{"compound": "orthorhombic C4H11NO2Te", "space_group": "Pmn2_1, #31", "method": "rVV10", "remark": "without LO-TO splitting", "ω_max(Γ) [cm^-1]": 3188}
{"compound": "CaSn2O5", "space_group": "C2/c", "method": "SevenNet-l3i5 (machine-learned potential)", "remark": "without LO-TO splitting", "ω_max(Γ) [cm^-1]": 735}
{"compound": "Zn2Sn4Se5Te", "space_group": "P3m1", "method": "PET-OMAD-S (machine-learned potential)", "remark": "without LO-TO splitting", "ω_max(Γ) [cm^-1]": 205}
{"compound": "monoclinic I5KZn2", "space_group": "C2, #5", "method": "SevenNet-l3i5 (machine-learned potential)", "remark": "without LO-TO splitting", "ω_max(Γ) [cm^-1]": 192}
{"compound": "triclinic C40H60N2O6", "space_group": "P-1, #2", "system": "under an applied pressure of 2 GPa", "method": "r²SCAN+D3(BJ)", "remark": "doubtful: the cell isn't fully relaxed; without LO-TO splitting", "ω_max(Γ) [cm^-1]": 3258}
{"compound": "hcp Cu", "system": "(0001) plane strained biaxially by +4.5%, remaining dimensions unchanged", "method": "MACE-MPA-0 (machine-learned potential)", "remark": "without LO-TO splitting", "ω_max(Γ) [cm^-1]": 207}
{"compound": "tetragonal Ba3Ni2O12Sb2Sr", "space_group": "P-4m2, #115", "method": "CHGNet 0.3.0 (machine-learned potential)", "remark": "without LO-TO splitting", "ω_max(Γ) [cm^-1]": 545}
{"compound": "Y2Co5Sb2", "space_group": "P4/mmm", "method": "DFT (LDA)", "remark": "without LO-TO splitting", "ω_max(Γ) [cm^-1]": 284}
{"compound": "cubic Co4Fe4HfIn4Zr3", "space_group": "P-43m, #215", "method": "DFT-PBEsol", "remark": "without LO-TO splitting", "ω_max(Γ) [cm^-1]": 245}
{"compound": "CoPt4Cu3", "space_group": "P3m1", "method": "PET-OMat-S (machine-learned potential)", "remark": "without LO-TO splitting", "ω_max(Γ) [cm^-1]": 243}
{"compound": "monoclinic Al5Te6", "space_group": "C2/m, #12", "method": "DFT-r2SCAN", "remark": "without LO-TO splitting", "ω_max(Γ) [cm^-1]": 297}
{"compound": "monoclinic Cl4K2Pb", "space_group": "C2/m, #12", "method": "WC", "remark": "without LO-TO splitting", "ω_max(Γ) [cm^-1]": 224}
{"compound": "urea phase IV (CH4N2O)", "system": "under an applied pressure of 2 GPa", "method": "r²SCAN+D3(BJ)", "remark": "without LO-TO splitting", "ω_max(Γ) [cm^-1]": 3613}
{"compound": "rhombohedral Al6As5N", "space_group": "R3, #146", "method": "MACE-MPA-0 (machine-learned potential)", "remark": "without LO-TO splitting", "ω_max(Γ) [cm^-1]": 483}
{"compound": "orthorhombic N4SnTiV", "space_group": "Cmc2_1, #36", "method": "GFN1-xTB (tight binding)", "remark": "doubtful: it relaxed to a cell whose proportions differ from the given one's by over 8%; without LO-TO splitting", "ω_max(Γ) [cm^-1]": 751}
{"compound": "monoclinic AsI4O12Rb", "space_group": "C2, #5", "method": "MACE-MPA-0 (machine-learned potential)", "remark": "without LO-TO splitting", "ω_max(Γ) [cm^-1]": 776}